Calculations on the overall reaction MoCl4(g) + (4/3) (CH3)3CNH2(g) → Mo(s) + (4/3) CH3C(CH2)CH3(g) + (2/3) N2(g) + 4 HCl(g) with ωB97M-V with measured sublimation enthalpies (remark: this method missed its lab check) yield a ΔH_298K for the reaction of 1.04 eV.

Calculations on the reaction Ru(CH3)Cp(CO)2(g) + 5 NH3(g) → Ru(s) + 5 HCN(g) + 2 CO(g) + 7 H2(g) + CH4(g) with ωB97M-V with measured sublimation enthalpies (remark: this method missed its lab check) yield a ΔH_298K for the reaction of 8.42 eV.